First-principles data

At the binary-encounter-Bethe (BEB) theory on Hartree-Fock orbitals with an ωB97M-V threshold level, gaseous ScCl2(OiPr) (name: dichloro(isopropoxo)scandium) (remark: not checked against measurements; Hartree-Fock's electronic state may differ from DFT's) shows a total electron-impact ionization cross section at 100 eV of 17.9 Å², a total electron-impact ionization cross section at 200 eV of 14.3 Å², a total electron-impact ionization cross section at 500 eV of 8.45 Å² and a total electron-impact ionization cross section at 1000 eV of 5.14 Å².

At the RPBE ΔSCF on r2SCAN+rVV10 geometries level, a C atom (in C6H18HfN3; bonded to 3 H and N; C-N 1.47 Å; one of 5 alike) of the adsorbed product of the step Hf(NMe2)4 → Hf(NMe2)3* + NMe2* on bare Ir(111) (coverage 0.98 per nm²) (remark: not checked against measurements; the product may have lower forms) shows a binding-energy shift ΔEB of the C 1s level from that of C bound to 3 H and N in gaseous Hf[N(CH3)2]4 after addition of the adsorbate-free surface's work function φ of -0.28 eV.

According to r2SCAN on r2SCAN+rVV10 geometries, a C atom (in C14H16Ru; bonded to 2 C and Ru, and to Ru of the surface) of reacted Ru(EtCp)2 (split into C14H16Ru (on Ru) and 2 × H (on Ru)) on bare Ru(0001) (coverage 0.99 per nm²) (remark: other products may be lower) has a ground-state Bader charge of C of -0.19 e, a Bader charge on C in the core-hole state, including the charge of the hole of -1.07 e and a change in adsorbate Bader electron population from the ground state to the core-hole state (overestimates electron transfer) of 0.81.

At the r²SCAN level, an H atom (neighbours Zn at 1.69 Å (which has 4 O), Ga at 2.18 Å (4 O); nearest O at 2.23 and 2.27 Å) at interstitial H (charge 0; as H on metal; nearest metals Zn at 1.7 Å, Ga at 2.2 Å, Zn at 2.8 Å, Ga at 2.8 Å and Ga at 3.0 Å) in InGaZnO4 (amorphous) (remark: a learned potential made the glass; this form is never the stable one in HSE06) shows a s-projected atomic spin population (PAW sphere) of 0.211 electrons.

At the r2SCAN+rVV10 level, the etch step F(g) → F (on its neighbour Si), with the surface's Si-Si parted (the first reaction of F• near the Si-Si back bond of (*Si)2(*SiF)SiF) on mono-F-terminated Si(100)-(2×1) (one F bonded to each dimer atom) (1.18 nm² supercell) shows a new silicon–fluorine bond length in the product of 1.64 Å.

At the r²SCAN level, an O atom (bonded to 3 In and 1 Zn; 2.73 Å from the defect) at an O vacancy holding one H (charge -1; as H on metal; the missing O was bonded to 2 In and 1 Ga; nearest metals In at 1.9 Å, In at 2.1 Å, Ga at 2.9 Å, In at 3.1 Å and Ga at 3.2 Å) in a-InGaZnO (In:Ga:Zn = 4:2:3) (remark: such values missed their lab check; a learned potential made the glass; it may ionize in a larger cell; metals trap two of the electrons, and in HSE06 such forms are almost never as stable as charge +1; includes a lasting rearrangement of the glass; the sign means little, as η is near 1) shows a ¹⁷O QCC (C_Q) of -2.23 MHz and an electric field gradient asymmetry parameter of 0.92.

According to DD-RSH-CAM, Cr at the Al position in monoclinic Al7 Ga1 N8 (Cm) (alloy with ordered site occupancy, 4b crystallographic site with 4 adjacent nitrogen atoms, 1.89 Å away on average) (remark: a charge may not be stable; this method missed its lab check) has a lowest stable charge state of -2 e.

At the GGA-PBEsol level, migration of the Au interstitial in beta-trisilicon tetranitride (path: the lowest for long-range travel along one line, charge -1) (remark: not checked against measurements) shows a migration energy barrier of 0.17 eV, a migration volume (positive if pressure raises the barrier) of -0.3 Å^3, a biaxial strain sensitivity of the activation energy for migration, (001) plane, tension positive of -6 meV/% and a dE_m/dε (uniaxial stress ∥ [100], tensile ε > 0) of -2 meV/%.

According to PBE0-D3(BJ)//ωB97X-D3(BJ), the gas-phase dissociative electron attachment e⁻ + ReO3Me → ReO3 + CH3⁻ (remark: not checked against measurements) has an Eth (thermochemical, 0 K) of 3.55 eV.

According to r2SCAN with HSE06 band edges, Gd at the Si position in 3C-carborundum (F-43m) (remark: this method missed its lab check; 4f levels left out) has a trap level Et − Ev (0/-) of 1.21 eV and a trap depth Ec − Et (0/-) of 1.02 eV.

According to scalar-relativistic PBE0, an isolated pair of neutral Mg and Zn atoms (lowest electronic state found, head-on collision, by centre-of-mass energy) (remark: not checked against measurements) has a distance of closest approach r0 at E = 1000 eV of 0.4457 Å and a distance of closest approach r0 at E = 3000 eV of 0.2945 Å.

At the DD-RSH-CAM level, Y at the Si position in zinc-blende GeSi (F-43m) (remark: not converged with the cell's size; a charge may not be stable; this method missed its lab check on levels) shows a ZPL energy for electron capture by the 0 charge state of 0.69 eV, a relaxation energy for electron capture in charge state 0 of 0.30 eV, an avg. phonon energy (e⁻ capture at q = 0) of 17 meV, a lower bound to the Huang-Rhys S factor for electron capture at a centre in charge state 0 of 17.6, a classical energy barrier to non-radiative electron capture by the defect in charge state 0 of 0.13 eV and a luminescence band maximum for radiative capture of an electron by the defect with charge 0 of 0.39 eV.